Calculated properties

Calculations on Hf2B2N in R-3m with r²SCAN, Reuss's bound at 300 K yield a bulk modulus in the Reuss approximation at T = 300 K from the r2SCAN meta-GGA of 255.2 GPa.

With r²SCAN, Reuss's bound at 300 K, we obtain for tetragonal NiGe$_2$O$_6$ in P4$_2$/mnm a bulk modulus in the Reuss approximation at T = 300 K from the r2SCAN meta-GGA of 234.5 GPa.

Calculations on tetragonal ZnPt$_2$O$_3$ in I$\bar{4}$m2 with r²SCAN, Reuss's bound at 300 K yield a bulk modulus in the Reuss approximation at T = 300 K from the r2SCAN meta-GGA of 183.9 GPa.

In the lab, GeO2 (P42/mnm) shows a bulk modulus of 265 GPa (rutile). With r²SCAN, Reuss's bound at 300 K, we obtain for tetragonal GeO$_2$ a bulk modulus in the Reuss approximation at T = 300 K from the r2SCAN meta-GGA of 231.3 GPa.